Calculated properties

According to r2SCAN+rVV10, a (101) slab of tetragonal neodymium scandium antimonide NdScSb [I4/mmm] (terminated by half a plane of Sc, with Nd beneath) has an E_vac − EF of 3.02 eV.
According to r²SCAN, the (100) surface of BaAu2Al [Pnma] (ending in Al over Ba) has an E_vac − EF of 3.43 eV.